First-principles data

GGA-PBEsol predicts that AuScCa2O6 (Fm-3m) has a lowest ω_opt(Γ) (< 0 if imaginary) of -227.7 cm-1, an average electronic part of the relative permittivity of 5.723, a directionally averaged long-wavelength refractive index of 2.392 and a birefringence (n_e − n_o) of 0.000.